First-principles data

crystal & symmetry & case & method & result \\
\hline
TbRu2B2 & I4/mmm & -1.5% uniaxial strain along [110], other dimensions held & GGA-PBEsol & lowest Γ-point phonon frequency excluding acoustic modes (imaginary reported as negative) 101.6 cm⁻¹ \\
ordered ScSb$_{0.2}$As$_{0.8}$ & Immm & - & PBEsol+SOC & average DOS within approximately ±0.2 eV of the Fermi level 0.166 states/eV per atom \\
Ba3CaN2O & P4/mmm & - & LDA & volume per atom 23 Å3/atom \\
Hf$_{2}$MoN$_{3}$ & Immm & - & r²SCAN & lowest Γ-point phonon frequency excluding acoustic modes (imaginary reported as negative) -109.5 cm⁻¹ \\
Nb4Rh4SbP3 & P-43m & - & MACE-MPA-0 (machine-learned potential) & volume per atom 18 Å3/atom \\
vacancy-ordered double perovskite Rb$_{2}$SnCl$_{6}$ & Fm-3m & -2% uniaxial strain along [001] & GGA-PBEsol & strain energy E$_{s}$ 0.478 meV per atom; uniaxial stress σ (positive in tension) -0.258 GPa \\
Ge$_{2}$As$_{2}$S$_{5}$ & P-3m1 & - & rVV10 & formation energy per atom -0.3 eV atom⁻¹ \\
YZrTi$_{2}$P$_{2}$ & I4mm & - & GGA-PBEsol & C33 247.9 GPa; C44 89.99 GPa; Voigt-Reuss-Hill Poisson ratio ν$_{VRH}$ 0.247; polycrystalline P-wave velocity 6.605 km s⁻¹; aggregate shear-wave velocity V$_{S}$ 3.830 km s⁻¹; θ$_{D}$ from the mean sound velocity 491.4 K \\